Simulation summary

Calculations on Cu2Se2SnTe2Zn [P1, no. 1] (P1 order with 67% unlike pairs) with HSE yield a calculated energy gap of 0.71 eV.
Calculations on Cr2Si2Sm [I4/mmm, no. 139] with HSE yield a calculated energy gap of 0.00 eV.